We ran r²SCAN on Ag4In in No. 43 and found that its unscreened free-carrier plasma energy ħω_p is 6.60 eV, its quasi-static Q_LSPR (−ε_1/ε_2) at 633 nm is 0.95, its α_s (opaque sample) is 22 %, its daylight transmission at 10 nm thickness is 25 %, its width of the energy range where the principal components of Re ε differ in sign is 0.00 eV and its average interband dielectric loss factor ε″ over the 800–2500 nm band is 45. We ran r²SCAN on Au5Bi in No. 65 and found that its unscreened free-carrier plasma energy ħω_p is 5.98 eV, its smallest eigenvalue of the unscreened plasma frequency tensor is 5.46 eV, its quasi-static Q_LSPR (−ε_1/ε_2) at 633 nm is 0.74, its α_s (opaque sample) is 30 %, its daylight transmission at 10 nm thickness is 22 % and its width of the energy range where the principal components of Re ε differ in sign is 0.00 eV.